Computed values

The reaction Mo(CO)6 → Mo(CO)5* + CO at a full inhibitor layer of trichloro(propyl)silane (bound by Si(nPr)Cl3 + H* → SiC3H7Cl2* + HCl; 2.7 per nm²), less one molecule per cell, on a-Al$_{2}$O$_{3}$ (7.2 OH/nm²) (1.11 nm² of surface per supercell) was studied in rev-vdW-DF2//r2SCAN+rVV10 (remark: not checked against measurements; one patch of a glass that a learned potential made; the separated products may be too high; the slab has a lower form), where its net reaction energy with reactants and products at infinite separation equals 0.59 eV.